First-principles data

an isolated pair of neutral N and Rb atoms, lowest electronic state found, positive if the Rb end is positive / scalar-relativistic r2SCAN / dipole moment (0.45 Å apart) 0.08 D / dipole moment (0.5 Å apart) -1.14 D / dipole moment (0.6 Å apart) -1.50 D / dipole moment (0.7 Å apart) -1.04 D / dipole moment (0.8 Å apart) -0.19 D / dipole moment (0.9 Å apart) 0.84 D
gaseous Zr(allyl)Cl3 / PBE0-D3(BJ) / dipole moment 3.65 D / HOMO energy -7.28 eV / computed HOMO-LUMO gap 4.56 eV / zero-point energy 192.4 kJ/mol / standard entropy at 298 K 431 J/(mol K) / harmonic wavenumber of the strongest infrared band 893 cm-1
H–P pair (neutral atoms, isolated), lowest-energy state found, μ > 0 for P(δ+) polarity / scalar-relativistic r2SCAN / dipole moment (1.2 Å apart) -0.70 D
O–Zr pair (neutral atoms, isolated), lowest-energy state found, μ > 0 for Zr(δ+) polarity / scalar-relativistic r2SCAN / dipole moment (1 Å apart) -3.29 D / dipole moment (1.1 Å apart) -2.38 D / dipole moment (1.2 Å apart) -1.30 D / dipole moment (1.3 Å apart) -0.17 D / dipole moment (1.4 Å apart) 0.92 D / dipole moment (1.5 Å apart) 1.92 D
an isolated pair of neutral Na and Se atoms, lowest electronic state found, positive if the Se end is positive / scalar-relativistic r2SCAN / dipole moment (0.5 Å apart) 0.05 D / dipole moment (0.6 Å apart) -0.70 D / dipole moment (0.7 Å apart) -0.52 D / dipole moment (0.8 Å apart) -0.87 D / dipole moment (0.9 Å apart) -1.23 D / dipole moment (1 Å apart) -1.52 D
gaseous Ga(C9H11F6N2O)(Me)2 (C9H11F6N2O has SMILES CN(C)CCN=C(C=C([O-])C(F)(F)F)C(F)(F)F), from the crystal with space group P21/c, 4 formula units per primitive cell, hypothetical packing copied from the In analogue, an ordered model of a disordered crystal / rev-vdW-DF2 / dipole moment 6.96 D / lowest harmonic wavenumber 19 cm-1 / mean Ga-O bond length 2.126 Å / mean Ga-N bond length 2.248 Å / mean Ga-C bond length 1.973 Å
gaseous Si(NMe2)3(OPh) / PBE0-D3(BJ) / dipole moment 1.33 D / HOMO energy -6.12 eV / computed HOMO-LUMO gap 5.85 eV / zero-point energy 906.6 kJ/mol / standard entropy at 298 K 609 J/(mol K) / harmonic wavenumber of the strongest infrared band 1030 cm-1
gaseous [ZnCl(OAc)]2 / PBE0-D3(BJ) / dipole moment 0.01 D / HOMO energy -8.39 eV / computed HOMO-LUMO gap 7.37 eV / zero-point energy 278.6 kJ/mol / standard entropy at 298 K 556 J/(mol K) / harmonic wavenumber of the strongest infrared band 1521 cm-1
gaseous B(OH2), name: aquaboron / ωB97M-V without VV10//ωB97X-D3(BJ) / dipole moment 5.08 D
Na–Xe pair (neutral atoms, isolated), lowest-energy state found, μ > 0 for Xe(δ+) polarity / scalar-relativistic r2SCAN / dipole moment (0.2 Å apart) 3.38 D / dipole moment (0.25 Å apart) 1.71 D / dipole moment (0.3 Å apart) 1.35 D / dipole moment (0.4 Å apart) -1.70 D / dipole moment (0.45 Å apart) -1.22 D / dipole moment (0.5 Å apart) -0.31 D
gaseous SbMe2(NH2) / PBE0-D3(BJ) / dipole moment 1.22 D / HOMO energy -6.66 eV / computed HOMO-LUMO gap 6.29 eV / zero-point energy 256.2 kJ/mol / standard entropy at 298 K 366 J/(mol K) / harmonic wavenumber of the strongest infrared band 522 cm-1
gaseous Zr2Cl8, the dimer of ZrCl4, from the crystal with space group P2/c, 2 formula units per primitive cell / rev-vdW-DF2 / dipole moment 0.00 D / lowest harmonic wavenumber 6 cm-1
gaseous ScCp2Cl / PBE0-D3(BJ) / dipole moment 3.43 D / HOMO energy -6.55 eV / computed HOMO-LUMO gap 4.78 eV / zero-point energy 446.6 kJ/mol / standard entropy at 298 K 444 J/(mol K)
gaseous SiBr3N(CH3)2 / PBE0-D3(BJ) / dipole moment 2.44 D / HOMO energy -7.19 eV / computed HOMO-LUMO gap 6.29 eV / zero-point energy 228.9 kJ/mol / standard entropy at 298 K 444 J/(mol K)
gaseous Zn(C9H7N2)2 (C9H7N2 has SMILES c1ccc(-c2ccc[n-]2)nc1), from the crystal with space group P41212, 4 formula units per primitive cell / rev-vdW-DF2 / dipole moment 4.09 D / mean Zn-N bond length 2.005 Å
gaseous TaCl4(NEtMe), name: tetrachloro(ethylmethylamido)tantalum / ωB97M-V without VV10//ωB97X-D3(BJ) / dipole moment 4.74 D
gaseous As(NH2)2, name: diamidoarsenic / ωB97M-V without VV10//ωB97X-D3(BJ) / dipole moment 0.10 D
gaseous LaPhCl2 / PBE0-D3(BJ) / dipole moment 4.70 D / HOMO energy -7.20 eV / computed HOMO-LUMO gap 5.10 eV / zero-point energy 238.1 kJ/mol / standard entropy at 298 K 441 J/(mol K) / harmonic wavenumber of the strongest infrared band 315 cm-1
gaseous Ir(SiH2Cl)(acac)Cl, acac: acetylacetonate / ωB97X-D3(BJ) / dipole moment 5.79 D
gaseous Ti(C5Me5)(NMe2)3 / PBE0-D3(BJ) / dipole moment 0.92 D / HOMO energy -5.13 eV / computed HOMO-LUMO gap 4.41 eV / zero-point energy 1231.6 kJ/mol / standard entropy at 298 K 723 J/(mol K) / harmonic wavenumber of the strongest infrared band 2969 cm-1
gaseous HfMeF, name: fluoro(methyl)hafnium / ωB97M-V without VV10//ωB97X-D3(BJ) (remark: the spin-orbit correction may lower a closed shell slightly too much) / dipole moment 1.51 D
gaseous AlMe2Et, name: ethyldimethylaluminium / ωB97M-V without VV10//ωB97X-D3(BJ) / dipole moment 0.10 D
gaseous BH2 / PBE0-D3(BJ) / dipole moment 0.50 D / HOMO energy -6.16 eV / computed HOMO-LUMO gap 3.82 eV / zero-point energy 37.8 kJ/mol / standard entropy at 298 K 194 J/(mol K) / harmonic wavenumber of the strongest infrared band 2755 cm-1
K–Re pair (neutral atoms, isolated), lowest-energy state found, μ > 0 for Re(δ+) polarity / scalar-relativistic r2SCAN / dipole moment (0.7 Å apart) 0.40 D / dipole moment (0.8 Å apart) 2.08 D / dipole moment (0.9 Å apart) 0.10 D / dipole moment (1 Å apart) 0.01 D / dipole moment (1.1 Å apart) 0.49 D / dipole moment (1.2 Å apart) 0.45 D